DFT results

[one-shot HSE06 on r2SCAN+rVV10 orbitals and geometries] a free-standing (111) film of 2 cation layers cut from non-polar orthorhombic (Pbcn) Hf0.5Zr0.5O2, indexed on a 4.9 × 5.7 × 5.2 Å cell, Hf and Zr in alternate planes, bare (remark: not checked against measurements; it may have no barrier to the lower form; only metastable; the k-mesh can miss a band edge): electron affinity (EA) from the bulk conduction band minimum, higher-vacuum-level face = 1.94 eV, EA (bulk band edge, lower-vacuum-level surface) = 1.72 eV
[one-shot HSE06 on r2SCAN+rVV10 orbitals and geometries] freestanding ZrO₂ membrane with (101) faces and 7 cation layers, derived from the polar oIII polymorph (Pca2_1), polar axis c, bare (remark: not checked against measurements; it may have no barrier to the lower form; only metastable; the k-mesh can miss a band edge): bulk-referenced electron affinity (positive polarization face) = 0.71 eV
[one-shot HSE06 on r2SCAN+rVV10 orbitals and geometries] freestanding HfO₂ membrane with (101) faces and 8 cation layers, derived from the polar oIII polymorph (Pca2_1), polar axis c, with 3 H2O taken up on each face per 36 Å² cell (remark: not checked against measurements; it may have no barrier to the lower form; sensitive to the arrangement of H; only metastable; the k-mesh can miss a band edge): bulk-referenced electron affinity (positive polarization face) = -0.53 eV